Computed values

1. RaPdF6 (radium palladium fluoride) (space group R-3m): r2SCAN calculated least direct gap with spin-orbit coupling 2.59 eV
2. Na3HPo (space group Pm-3m): r2SCAN calculated least direct gap with spin-orbit coupling 2.22 eV
3. TlSO3Cl (space group R-3m): r2SCAN calculated least direct gap with spin-orbit coupling 4.21 eV
4. CsBiZnSe3 (cesium bismuth zinc selenide) (space group P21/m): r2SCAN+rVV10 calculated least direct gap with spin-orbit coupling 1.53 eV
5. Mg3GeI8 (space group R-3m): r2SCAN+rVV10 calculated least direct gap with spin-orbit coupling 2.90 eV
6. HfCs2Cl4F2 (space group C2/m): r2SCAN+rVV10 calculated least direct gap with spin-orbit coupling 4.82 eV
7. NaAcSe2 (sodium actinium selenide) (space group I41/amd): r2SCAN+rVV10 calculated least direct gap with spin-orbit coupling 2.60 eV
8. ZrCu2TeSeS (space group C2/m): r2SCAN calculated least direct gap with spin-orbit coupling 0.53 eV